We ran SCAN+rVV10 on rhombohedral bismuth ferrite (biaxial ε∥ = -2%, (0001) plane) and found that its calculated Eg^dir is 1.821 eV.
When HgZn2S2Te in P3m1 is calculated with Stillinger-Weber (force field), the V/N is 24.5 Å³ per atom.
When AlGeIn₃O₈ in Cm, No. 8 is calculated with DFT (r2SCAN), the minimum optical phonon frequency ω_min at the Γ point (imaginary modes negative) is 47.04 cm⁻¹, the mean electronic dielectric constant ε∞ is 3.944 and the directionally averaged long-wavelength refractive index is 1.986.
When FeGe2 in I4/mcm (-0.8% uniaxial strain along [001]) is calculated with DFT-LDA, the DOS within ~0.2 eV of EF is 0.541 states/eV per atom, the spin polarization near the Fermi level is -25.85 %, the maximum atom-resolved spin moment is 1.164 Bohr magnetons, the strain energy is 0.712 meV atom⁻¹ and the uniaxial stress (tension positive) is -2.223 GPa. Measurements on unstrained FeGe2 (I4/mcm) find an ordered moment of 1 μB (for Fe, 4.2 K, approximate).
When TiWTaC3 in P3m1 is calculated with N12, the V/N is 10.1 Å³ per atom.
When CaSbSn₂ in P4/mmm, No. 123 (biaxial ε∥ = -1.5%, (001) plane) is calculated with MS-B86bl (remark: doubtful), the mean Fermi speed is 7.481 10⁵ m/s and the strain energy is 3.008 meV atom⁻¹.
When BCu₄Ni₂Ti₂ in I4/mmm, No. 139 is calculated with HISS, the calculated electronic band gap is 0.00 eV.
When H₃K₂Rb in Immm, No. 71 is calculated with PET-MAD-S 1.6 (machine-learned potential) (remark: without LO-TO splitting), the maximum zone-center phonon frequency (no LO-TO splitting) is 872 cm⁻¹.
We ran DFT (r2SCAN) on AgCsSi₂ in P4₂/mmc, No. 131 and found that its highest phonon frequency at q = 0 for the cell used in the calculation is 710.2 cm⁻¹.
When Bi2Se2ICl in Cm is calculated with rVV10, the hole effective mass (harmonic mean over directions) is 0.749 m_0, the shear modulus (VRH average) is 11.51 GPa, the VRH Young's modulus is 29.47 GPa, the highest phonon frequency at q = 0 for the cell used in the calculation is 183.4 cm⁻¹, the enthalpy of mixing ΔH_mix from the P63mc end members BiSeI and BiSeCl is 8.963 meV atom⁻¹ and the Poisson's ratio (Hill) is 0.280.
We ran DFT (r2SCAN) on GaNbY in P4/nmm, No. 129 and found that its calculated density is 6.367 g/cm3, its average nearest-neighbor distance is 2.870 angstrom, its cell parameter a is 4.046 angstrom, its lattice parameter c is 8.013 angstrom and its average Ga-site bond length (9 nearest neighbors) is 2.939 angstrom.
When CuInY₂ in P4/mmm, No. 123 is calculated with hybrid DFT (HSE06) (remark: doubtful), the mean Fermi speed is 5.507 10⁵ m/s.
When GeLaPRu₂ in I4mm, No. 107 is calculated with DFT (PBEsol), the E_f is -0.93 eV per atom.
We ran DFT (r2SCAN) on CrNb₈ in I4/mmm, No. 139 and found that its calculated density is 8.482 g/cm3, its average nearest-neighbor distance is 2.769 angstrom, its cell parameter a is 9.784 angstrom, its lattice parameter c is 3.253 angstrom and its average Cr-site bond length (8 nearest neighbors) is 2.735 angstrom.
We ran PET-OMat-S (machine-learned potential) on AuPtY₂ in P4/mmm, No. 123 and found that its V/N is 22.4 Å³ per atom.
We ran hybrid DFT (HSE06) on NbNiTi₂ in P4/mmm, No. 123 and found that its bulk modulus B is 149 GPa.